Simulation summary

Q: What does DFT-r2SCAN give for the (110) surface plane of tetragonal NiBiO<sub>4</sub> (space group I4<sub>1</sub>md) (7.1 Å thin film)?
A: The electron affinity is 6.5 eV.

Q: What does DFT-PBEsol give for a slab cut parallel to the (101) plane of Mg<sub>2</sub>Y<sub>3</sub>Sc (~14 Å slab cut parallel to the {301} planes of the tetragonal parent structure)?
A: The work function is 3.3 eV.

Q: What does DFT-PBEsol give for neutral antisite indium on the silver sublattice (site 3 of 6) in tetragonal Ag<sub>15</sub>InSn<sub>4</sub> (space group P4/mmm) (40-atom cell, chemical potentials of the pure elements) (remark: doubtful)?
A: The formation energy is 0.2 eV.

Task: estimate the DFT (LDA) result for a 2D slab of orthorhombic TaO<sub>2</sub>I (space group Cmcm) (2L).
Answer: mean electron effective mass 0.29 m_e

Q: What does DFT-PBEsol give for trigonal Pt<sub>3</sub>Ni<sub>2</sub>CuAl<sub>9</sub> (space group P3m1)?
A: The density of states within about 0.4 eV of the Fermi level is 0.208 states/eV per atom.

Task: estimate the WC result for the (11-20) surface of Y2SSeH2 (space group P-3m1) (5.6 Å film) (remark: doubtful: it includes the strain energy of another functional's geometry).
Answer: surface energy 1.2 J/m2

Q: What does DFT-PBEsol give for a neutral vacancy on the nickel sublattice (next to 8 Al) in tetragonal IrNi<sub>3</sub>CuAl<sub>5</sub> (space group P4mm) (40-atom cell, chemical potentials of the pure elements)?
A: The formation energy is 1.2 eV.

Q: What does HISS give for the (100) surface plane of tetragonal LuAgTe<sub>2</sub> (space group P-42<sub>1</sub>m) (6.9 Å thin film)?
A: The electron affinity is 3.8 eV.

Task: estimate the DFT-PBEsol result for tin substituting for indium in tetragonal Sr<sub>2</sub>Pt<sub>4</sub>Zn<sub>3</sub>In (space group P-4m2) (1 of 4 replaced).
Answer: density of states within about 0.4 eV of the Fermi level 0.356 states/eV per atom

Task: estimate the DFT-r2SCAN result for the (010) surface of MgY3Pd2CuAl2 (space group Amm2) (6.2 Å film).
Answer: surface energy 1.5 J/m2

Task: estimate the DFT-r2SCAN result for Ca3Ga2Ge4 (space group C2/m).
Answer: lattice constant a 12.02 Å, lattice constant b 4.058 Å and lattice constant c 8.730 Å

Task: estimate the DFT-HSE06 result for CsRb2TcO4 (space group I-42m).
Answer: computed band gap 2.0 eV

Task: estimate the vdW-DF3-opt1 result for the (100) surface of AuAsTe (space group C2/m) (11.5 Å film) (remark: doubtful).
Answer: work function 4.6 eV

Task: estimate the DFT-r2SCAN result for the (11-20) surface plane of hexagonal SrHOBr (space group P6<sub>3</sub>mc) (10.4 Å thin film).
Answer: computed band gap 4.9 eV

Q: What does DFT-HSE06 give for hexagonal MgWN<sub>2</sub> (space group P6<sub>3</sub>/mmc)?
A: The computed band gap is 1.6 eV.

Q: What does r2SCAN+SOC give for tetragonal LaRhPdP<sub>2</sub> (space group P4/nmm)?
A: The density of states within about 0.2 eV of the Fermi level is 0.368 states/eV per atom.